When substitutional Al on the Mo site in amorphous MoN (avg. over sites) is calculated with r2SCAN meta-GGA (remark: not checked against measurements; a learned potential made the glass; some hops differ from the host atom's; only 2 sites gave a value; sites were chosen for an easy hop of the host's atom), the energy gained on bringing a Mo vacancy from far away to a neighbouring site is 0.40 eV and the Ea(vacancy hop) − Ea(Mo self-hop), from barrier difference minus vacancy binding is -1.01 eV.